DFT results

r2SCAN run on Ti3CrC4 (Cmmm, no. 65) finished: shear modulus = 186 GPa, Young's modulus (Y) = 451 GPa
r2SCAN+DMFT at 600 K with a fixed double counting run on MnFe5 (F-43m), double counting: fixed, bands: r2scan, kelvin: 600 finished: magnetic-ion character at the poorer band edge in DMFT, set to 0 if gapless or if a wide band determines the gap = 0.00 %, mean persistent Mn moment (DMFT) = 2.68 μB
r2SCAN run on Mn2Co5Sn (P4/mmm, no. 123) finished: formation energy = -0.11 eV/atom
r2SCAN+rVV10 run on CrSeI (I4_1md, no. 109) finished: shear modulus = 24 GPa, Young's modulus (Y) = 59 GPa
r2SCAN run on ScCrC2 (P63/mmc) finished: shear modulus = 140 GPa, Young's modulus (Y) = 338 GPa
r2SCAN run on CuNiF7 (P-1, no. 2) finished: maximum on-site magnetic moment = 1.14 μB, magnetisation μ_0M = 0.00 T, magnetic energy difference ΔE = E_other − E_FM (lowest-energy other order) = -10.4 meV per magnetic atom
HSE06 run on MgPo (P6_3mc, no. 186) finished: theoretical band gap E_g = 1.85 eV
r2SCAN+U+rVV10 run on CoInTeO5 (P21/m) finished: formation energy = -1.25 eV/atom
revTPSS run on Fe3Al2 (I4_1/amd, no. 141) finished: formation energy = -0.20 eV/atom
r2SCAN+rVV10 run on Ga(CO3)F (P21/m) finished: net magnetic moment μ = 0.00 Bohr magnetons per atom
r2SCAN+rVV10 run on Ni2SeS (Pmmn) finished: formation energy = -0.43 eV/atom
r2SCAN+rVV10 run on TlBiHg4S4 (F-43m, no. 216) finished: shear modulus = 6 GPa, Young's modulus (Y) = 16 GPa
r2SCAN run on Ag3ScO3 (P6_3/mmc, no. 194) finished: theoretical band gap E_g = 0.00 eV
r2SCAN run on NaCrP2S6 (Fdd2, no. 43) finished: D_calc = 2.31 g/cm3, formation energy ΔE_cp relative to the most competing phases = 16 meV per atom, cohesive energy = 3.62 eV/atom
AFQMC on cohesion (with the RPA's size correction) run on InP finished: cohesive energy from auxiliary-field quantum Monte Carlo = 3.38 eV/atom, fraction of the cohesive energy due to electron correlation = 48 %; vs expt.: cohesive energy = 158.6 kcal/mol
derived from diffusion Monte Carlo on cohesion (with LDA's fixed nodes) and from the RPA on formation and cohesion (on r2SCAN's orbitals) run on antifluorite Li2O finished: RPA underbinding in the cohesive energy = 0.21 eV/atom
r2SCAN+rVV10 run on Zn2SbAs(010) surface (P2_12_12_1, no. 19) finished: surface energy σ = 0.60 J/m²
the learned potential PET-MAD, at its own relaxed structure and not DFT's run on Cu2Si (Cmcm) finished: MLIP-relaxed volume = 11.90 Å³ per atom, MLFF-predicted E_form after MLFF relaxation = 0.019 eV/atom, ΔE_MLIP vs. competing phases (all phases MLIP-relaxed) = 88 meV per atom
r2SCAN run on Rh2RuO6 (P4_2/mnm, no. 136) finished: shear modulus = 107 GPa, Young's modulus (Y) = 284 GPa
r2SCAN run on Sr2Nb2O5 (Ibam) finished: formation energy = -2.87 eV/atom
r2SCAN run on MnGa (P21) finished: D_calc = 6.95 g/cm3, cohesive energy = 3.17 eV/atom, electronic density of states at the Fermi level N(E_F) = 0.545 per eV per atom
HSE06 run on Li6Tc3N6HF2 (P6_3/mcm, no. 193) finished: V/N = 9.5 Å³ per atom
r2SCAN run on Zn2GeO3 (C2/c, no. 15) finished: theoretical band gap E_g = 0.43 eV
r2SCAN run on Ba2Nb2O5 (Cmcm) finished: formation energy = -2.87 eV/atom